BaSrSn₂Se₄ [P2/m], germanium atom occupying a tin lattice site (site 1 of 2), 1/8 substitution | DD-r²SCANH | calculated largest eigenvalue gap in the neighborhood of the Fermi level 1.846 eV | calculated electronic gap between occupied and empty levels 1.846 eV
K2Sn2S5 [C2/c], neutral S vacancy (site 1 of 3), 36-atom cell, from the pure elements | DFT-PBEsol | energy of formation 1.80 eV
Ti2Ir3Sn2 [R3m], (11-20) surface, 4.4 Å film | DFT (r2SCAN) | D(E) averaged from about 0.2 eV below to about 0.2 eV above EF 0.726 states/eV per atom
Mg₁₁YCu [C2/m], neutral yttrium antisite on the copper site, 52-atom cell, μi = μi(pure element) | DFT-PBEsol (remark: doubtful) | energy of formation 0.89 eV
Ti₂NbMoC₄(11-20) slab [R-3m], 6.1 Å thick film | HISS | work function 4.02 eV
HfSnS4 [C2/c], sheet, 1 layer | rVV10 | conduction band minimum below the vacuum level 5.87 eV
MgY₂Cu₂(100) slab [P4/mbm], 11.4 Å thick film | r²SCAN+SOC (remark: doubtful) | D(E) averaged from about 0.2 eV below to about 0.2 eV above EF 0.787 states/eV per atom
CaInCl₃ [Cmcm], neutral chlorine vacancy (site 2 of 2), 30-atom cell, μi = μi(pure element) | MACE-MPA-0 (machine-learned potential) (remark: doubtful: it includes the strain energy of another functional's geometry) | energy of formation 3.27 eV
B2 RuAl [Pm-3m], Sn substituting for Ru, 1 in 16 | mBEEF | substitution energy 1.04 eV
Ni₆Ag₂Co₃CuSn₄ [Cm] | DFT (r2SCAN) (remark: doubtful) | formation energy 0.09 eV per atom
Cd₂Zn₃S₂Se₃(100) slab [Imm2], 8.0 Å thick film | HISS | ionization energy 6.62 eV
YAuO₂ [R-3m] | HISS | effective mass of electrons 0.38 m0
MgPtP [Pmc2₁], oxygen atom occupying a phosphorus lattice site (site 1 of 2), 1/8 substitution | DFT (LDA) | D(E) averaged from about 0.4 eV below to about 0.4 eV above EF 0.288 states/eV per atom
Ba₂Ag₄InSn₃ [P-4m2] | optB88-vdW | D(E) averaged from about 0.4 eV below to about 0.4 eV above EF 0.503 states/eV per atom
CaMg8Cu4 [C2/m], neutral H interstitial, 26-atom cell, from the pure elements | PET-OMat-S (machine-learned potential) | energy of formation -0.22 eV
AuAg₂In [P-3m1] | hybrid DFT (HSE06) | D(E) averaged from about 0.2 eV below to about 0.2 eV above EF 0.241 states/eV per atom | avg. Fermi velocity vF 12.40 10⁵ m/s